Calculations on the reaction MoOCl4 → MoOCl3* + Cl* on amorphous Al2O3 bearing 7.2 fluorine atoms per square nanometer (surface cell area 1.11 nm²) with r2SCAN+rVV10 (remark: one patch of a glass that a learned potential made; the slab has a lower form) yield a Mo–F separation at the saddle point for the bond that forms of 2.12 Å, a Cl–Al separation at the saddle point for the bond that forms of 2.30 Å, a Mo–Cl separation at the saddle point for the bond that breaks of 2.80 Å and a lower bound on the imaginary frequency along the reaction coordinate at the transition state of 42 cm^-1.